compound	space group	case	functional	result
In₂Ga₃As₃Sb₂(010) surface	No. 8	6.4 Å film	vdW-DF2	valence band maximum below the vacuum level 5.05 eV
Mg-Ni-Ga compound MgNi₂Ga	-	thin film exposing the (110) face, about 8 Å thick	r²SCAN	work function φ 4.27 eV